At the collision-limit rate theory on CCSD(T)//ωB97X-D3(BJ) level, the reaction of TiHCl3 with H2 to form TiH2Cl2 and HCl in the gas phase (remark: the same calculation in ωB97M-V missed its lab check on rates; no saddle was found, and the real rate may be far lower) shows a log10 of an upper bound on the rate constant in cm³ molecule⁻¹ s⁻¹ (100 °C, high-pressure limit) of -34.4, a log10 of an upper bound on the rate constant in cm³ molecule⁻¹ s⁻¹ (200 °C, high-pressure limit) of -28.8, a log10 of an upper bound on the rate constant in cm³ molecule⁻¹ s⁻¹ (300 °C, high-pressure limit) of -25.1 and a log10 of an upper bound on the rate constant in cm³ molecule⁻¹ s⁻¹ (400 °C, high-pressure limit) of -22.5.

At the RPBE + transition-state theory with a kT/h prefactor level, germanium dangling bond with two Ge neighbors and one O neighbor, near the interface between Ge(001) and GeO2 (0.9 Å into the Ge from interface 1, total charge 0, reaction: Ge-H + NH3 → Ge-NH2 + H2) (remark: one path at one site in one model; the bonds that change differ from those named; an end point may not be fully relaxed; may include a change elsewhere in the stack; more than one step, with one saddle converged; not checked against measurements) shows a log10 of the zero-point-corrected reverse rate per second (at 125 °C) of -8.8 and a log10 of the zero-point-corrected reverse rate per second (at 400 °C) of 0.3.

At the binary-encounter-Bethe (BEB) theory on G0W0 levels//ωB97X-D3(BJ) level, gaseous SnCl3(NHMe) (name: trichloro(methylamido)tin) (remark: not checked against measurements) shows a total electron-impact ionization cross section at 100 eV of 18.1 Å², a total electron-impact ionization cross section at 200 eV of 13.9 Å², a total electron-impact ionization cross section at 500 eV of 7.99 Å² and a total electron-impact ionization cross section at 1000 eV of 4.79 Å².

According to r2SCAN, one bromine atom introduced into the amorphous TiSi structure (mean over cells) (remark: not checked against measurements; a saddle's energy may be too low, if the glass itself settled; an unconverged hop may be higher; the chain of hops may not join up in DFT; a learned potential made the glass) has a zero-point correction to the activation energy of permeation (from Br2 gas) of 0.02 eV.

According to PBEsol, the band of the bend of OH bonded to two Hf (the 3rd highest in wavenumber of 3 such; 3 modes per cell) at the reacting site before the step O-H* + MoO2Cl2 → O-MoO2Cl* + HCl on hydroxylated m-HfO2(001) with 7.6 bridging OH/nm² (1.1 nm² cell) (remark: not checked against measurements; less sure, as it couples to atoms that were held) has an infrared intensity (per cell, field normal to the surface) of 89 km/mol.

According to r2SCAN, Mg on C's site next to S on C's site in C (Fd-3m) (charge -2) (remark: such values missed their lab check; one k-point can split like atoms by about 0.3 eV) has an initial-state C 1s binding-energy shift from the perfect crystal (one atom 2.8 Å from the defect's centre, the lower in value of 2 sorts there) of -4.49 eV, an initial-state C 1s binding-energy shift from the perfect crystal (mean over 2 atoms 2.8 Å from the defect's centre, the higher in value of 2 sorts there) of -1.29 eV, an initial-state C 1s binding-energy shift from the perfect crystal (mean over 2 atoms 2.9 Å from the defect's centre) of -1.54 eV, an initial-state C 1s binding-energy shift from the perfect crystal (mean over 2 atoms 3.1 Å from the defect's centre) of -1.44 eV and an initial-state C 1s binding-energy shift from the perfect crystal (one atom 3.2 Å from the defect's centre) of -0.99 eV.

According to ωB97M-V//r²SCAN+rVV10, the etch step (*N)2(*NH)SiF + HF(g) + NH3(g) → (*N)(*NH)SiF2 + *NH + NH3(g) (HF breaking the Si-N back bond (to *N), with NH3 as the proton's relay) on β-Si3N4(0001) with 6.0 NH2 and 6.0 NH per nm² (1.50 nm² cell) (remark: r2SCAN+rVV10 missed its lab check on barriers; a higher saddle may lie on the way; the saddle covers only a later part of the step) has an activation barrier (from the adsorbed state) of 1.17 eV and a transition-state energy (relative to the separated reactants) of 0.11 eV.

At the r²SCAN-D4/SMD//B3LYP-D4 level, oxidation of Si(SiH3)(OH)2-H at its Si-H bond by CH3C(O)OOH with added HF in aqueous solution (cluster model of Si) (3 further explicit waters, etchant at 1 mol/L, its parts already together, multistep oxidation) (remark: this method missed its lab check; the change with temperature is unreliable) shows a log10 of the Eyring rate per bond in s⁻¹ (80 °C, 1 mol/L of preassociated etchant) of 4.0.

According to HISS + one-dimensional multiphonon theory with HSE06 coupling, Hf_Ga in gallium monophosphide (net spin 0 μB at charge +1 and 1 μB at charge 0) (remark: from an extrapolated curve; other routes probably dominate; such values missed their lab check badly, and real capture can be far faster) has a direct multiphonon capture cross-section at 300 K (electron capture at charge +1) of 6.9e-24 cm².

According to ωB97M-V//ωB97X-D3(BJ), the reactant complex (RC) of the protolysis TaH3F2(g) + H2(g) → TaH4F(g) + HF(g) (singlet) (remark: not checked against measurements) has an enthalpy at 298 K relative to the separated reactants of -3.5 kJ/mol.

According to r2SCAN, a Ga atom (bonded to 4 O; 3.34 Å from the defect) at an O vacancy holding one H (charge +1; as H on metal; the missing O was bonded to 2 Ga and 1 Zn; nearest metals Ga at 1.8 Å, Ga at 1.9 Å, Zn at 2.6 Å, Zn at 2.9 Å and Ga at 3.3 Å) in gallium zinc oxide (amorphous, 1 Ga per 1 Zn) (remark: not checked against measurements; a learned potential made the glass; without the cell's charged background, about 0.2 eV higher per unit of positive charge; with the core hole its sign may differ) has an initial-state Ga 1s binding-energy shift (relative to its element's mean in the defect-free film) of 0.52 eV and an initial-state Ga 1s binding-energy shift (relative to the same atom without the defect) of 0.10 eV.

According to HSE06 on r²SCAN+rVV10 geometries, SnSSe (S-Sn-Se from the top) on SnSe2 in the AbC BcA stacking (sites lettered from the bottom, anions in capitals, strained to a common lattice) (remark: not checked against measurements) has a valence band maximum relative to the vacuum above (at 0.24 of the way from Γ to M) of -6.747 eV, a share of the valence band maximum on layer 1 from the bottom of 97 %, a share of the valence band maximum on layer 2 from the bottom of 3 %, a conduction band minimum relative to the vacuum above (at M) of -5.508 eV, a share of the conduction band minimum on layer 1 from the bottom of 60 % and a share of the conduction band minimum on layer 2 from the bottom of 40 %.

At the r²SCAN on r²SCAN+rVV10 geometries level, a Cl atom (in Cl5W; bonded to W, and to Al of the surface; Cl-W 2.87 Å, Cl-surface Al 2.23 Å) of reacted WCl6 (split into Cl5OW (with O from the slab, on Al) and Cl (on Al)) on bare, unpassivated (0001) surface of the α polymorph of Al2O3 (coverage 0.73 per nm²) (remark: other products may be lower) shows a Bader charge of Cl (ground state) of -0.78 e, a Bader charge of Cl (with the core hole, counting its charge) of -0.01 e and an adsorbate's gain of Bader electrons with the core hole (which overstates the charge transfer) of 0.20.

At the r²SCAN+rVV10//rev-vdW-DF2 level, the reaction H2* → 2 H* on Ir(211) precovered with 2.2 hfac per nm² (1.82 nm² cell, hfac: hexafluoroacetylacetonate) (remark: not checked against measurements; it may split as it lands) shows a reaction energy (each species adsorbed separately) of -1.04 eV.

At the ωB97M-V//r²SCAN+rVV10 level, the reaction Zr* + 4 F* + 4 SiBr4(g) → Zr vacancy + ZrBr4(g) + 4 SiFBr3(g) at a top Zr atom (originally bonded to 6 F) on β-ZrF4 (-111) surface (1.80 nm² cell) (remark: r2SCAN+rVV10 missed its lab check on which materials etch) shows an overall reaction energy per atom removed of 1.45 eV.

At the PBEsol level, the band of the Si-O stretch of OH bonded to Hf and Si (one mode per cell) at the reacting site after the step O-H* + Hf(OEt)4 → O-Hf(OEt)3* + EtOH on α-cristobalite SiO2(101) with a single-silanol density of 4.9 nm⁻² (1.6 nm² cell) (remark: the product may have lower forms) shows a mean length of the stretching bonds of 1.654 Å.

At the ωB97M-V//ωB97X-D3(BJ) level, the fragmentation of an isolated Cr(CO)5(PH3) molecule into Cr(CO)5⁻ and PH3 upon electron attachment (remark: not checked against measurements; the double hybrid and the other functionals disagree) shows a thermochemical threshold energy at 0 K of -0.50 eV.

At the optB86b-vdW on r²SCAN geometries level, Co_Si in nickel disilicide (#225) (remark: not checked against measurements) shows a solution energy (against bulk Co and bulk Si) of -0.18 eV.

At the r²SCAN+rVV10 on r²SCAN geometries level, an additional Sr atom dissolved in a-SiC:H (42% H) (Fermi level at mid-gap) (remark: not checked against measurements; the glass is a bond-switching model; no lower charge was tried) shows a most stable charge state of 0.00 e.

At the r2SCAN level, Si at the Σ5 (001) twist grain boundary in fcc Al (one solute atom per 0.80 nm²) (remark: not checked against measurements) shows a free-surface segregation energy from a substitutional site in bulk Al (negative if bound) (solute left where the cleavage finds it) of -0.30 eV.

At the HSE06 on r²SCAN geometries level, an In atom (bonded to 6 O; 3.68 Å from the defect) at an O vacancy holding two H (charge 0; as two H on metals; the missing O was bonded to 2 In and 2 Zn; nearest metals Zn at 2.0 Å, In at 2.1 Å, Zn at 2.5 Å, In at 2.7 Å and In at 3.4 Å) in indium zinc oxide (amorphous, 1 In per 1 Zn) (remark: such values missed their lab check, which had only other elements; a learned potential made the glass; the structure isn't a minimum in HSE06; the sign means little, as η is near 1) shows a quadrupole coupling C_Q of ¹¹⁵In of 39 MHz.

According to rev-vdW-DF2, an ordered monolayer of the alkyne C6H10 (Si-H* + R-C≡CH → Si-CH=CHR*, R = butyl) on Si(110), with one H on each top Si atom (4.79 molecules per nm², 2 per cell) has a number of gauche bonds in the tails of 0 per cell, a mean number of bonds to the surface of 1 per molecule and a mean bond length from the molecule's C to the surface's Si of 1.88 Å.

At the r²SCAN+rVV10 level, the (11-20) surface of hexagonal (P-3m1) La2O3 (with water at a chemical potential of -1.0 eV from a free molecule's energy at 0 K, lowest termination found) (remark: not checked against measurements) shows a water coverage of 4.8 H2O per nm².

At the HSE06 (partly with r²SCAN force constants) + T-matrix level, Fe_C in zinc-blende carborundum (charge +3, 3 unpaired electrons, Fe relaxed off the site, like an interstitial beside a vacancy) (remark: not checked against measurements; the defect's scattering is probably a little low; a charged defect's resonance can depend on the cell's size; leaves out scattering by the defect's spin or reorientation; from a small supercell, whose images affect the defect strongly) shows a lowest resonant phonon-scattering frequency (sharp or broad, from the scattering phase shifts) of 4.0 THz.

According to r²SCAN+rVV10, the reaction O-H* + O-In(NMe2)2* → (O)2In(NMe2)* + HNMe2 (later ligand exchange; following O-H* + In(NMe2)3 → O-In(NMe2)2* + HNMe2; the grafted In is bonded to two O of the surface) on hydroxylated In2O3 (bixbyite) (111), 3.4 bridging OH/nm^2 (1.78 nm² cell) (remark: this method missed its lab check on barriers; other bonds change too; the path ends above the lowest product, and the step's own rise may be far lower) has an overall barrier (largest rise from any state to a later one, desorption included) of 2.18 eV.

At the HSE06 level, Cr_As in monoclinic diarsenic triselenide (on the 4e site with 3 Se neighbours at a mean 2.42 Å) (remark: less sure for a partly filled d or f shell; a charge may not be stable; this method missed its lab check) shows a transition level above valence band (+1/0) of 0.05 eV and a transition level below conduction band (+1/0) of 1.99 eV.

At the harmonic transition-state theory on RPBE//rev-vdW-DF2 level, the reaction CH3CH2OH* → CH2CH2OH* + H* on Mo(110) precovered with 10.7 O per nm² (1.12 nm² cell) (remark: the layer has a lower arrangement that the search missed; the layer rearranges into a higher form than its reference, and a lower one may exist) shows a log10 of the forward rate constant in s⁻¹ (200 °C) of -0.7, a log10 of the forward rate constant in s⁻¹ (300 °C) of 1.5 and a log10 of the forward rate constant in s⁻¹ (400 °C) of 3.0.

At the HISS level, an O vacancy with 2 H atoms added near the interface between HfO2 and Si(001) (1.1 Å into the amorphous HfO2 from interface 1, the upper (001) face of Si against HfO2) (remark: one site in one model; not checked against measurements) shows a passivation reaction energy (negative if exothermic) exchanging atoms with H2 molecules (Fermi level at mid-gap of Si) of -1.18 eV.

At the r²SCAN ΔSCF level, the nearest metal to an H on metal at an O vacancy holding two H (charge +2) in amorphous In-Zn oxide (In:Zn = 5:1) (remark: not checked against measurements; a learned potential made the glass; without the cell's charged background, about 0.2 eV higher per unit of positive charge; some sites include a lasting rearrangement of the glass) shows a core-level In 3d binding-energy shift (relative to its element's mean in the defect-free film, mean over 4 sites where that is In) of 0.40 eV, a core-level In 3d binding-energy shift (relative to its element's mean in the defect-free film, lowest of 4 sites where that is In) of 0.13 eV and a core-level In 3d binding-energy shift (relative to its element's mean in the defect-free film, highest of 4 sites where that is In) of 0.62 eV.

At the HSE06 level, the (F_O + Ta_Hf) complex in hafnium zirconate (#7) (polar orthorhombic phase, Hf and Zr in alternate (001) planes, charge -1, spin 1/2, on the O site with 2 Hf and 2 Zr at a mean 2.19 Å, about C1 symmetry, nucleus: Ta with 6 O at 1.99 to 2.42 Å and 1 Zr at 2.91 Å, part of the defect and with the most spin) (remark: this charge is never the stable one) shows a net spin on the atom (in its Voronoi cell) of 0.582 electrons, a net s spin on the atom (in its PAW sphere) of 0.107 electrons, a net p spin on the atom (in its PAW sphere) of 0.001 electrons, a net d spin on the atom (in its PAW sphere) of 0.523 electrons and a net f spin on the atom (in its PAW sphere) of 0.001 electrons.

According to r2SCAN, an O atom (bonded to 1 In, 1 Ga and 2 Zn; 2.19 Å from the defect) at interstitial H (charge +1; as a hydroxyl; nearest metals Zn at 2.4 Å, Ga at 2.6 Å, Zn at 2.6 Å, Zn at 2.7 Å and In at 2.8 Å) in amorphous 5:1:6 indium-gallium-zinc oxide (remark: such values missed their lab check; a learned potential made the glass) has a quadrupole coupling C_Q of ¹⁷O of -3.10 MHz and a field-gradient asymmetry η of 0.20.

At the LAK on r²SCAN geometries level, an O atom (bonded to 2 In and 1 Zn; 3.93 Å from the defect) at interstitial H (charge +1; as a hydroxyl; nearest metals In at 2.6 Å, In at 2.7 Å, Ga at 2.7 Å, In at 2.8 Å and In at 3.0 Å) in amorphous 2:1:2 indium-gallium-zinc oxide (remark: such values missed their lab check; a learned potential made the glass) shows a quadrupole coupling C_Q of ¹⁷O of 4.69 MHz.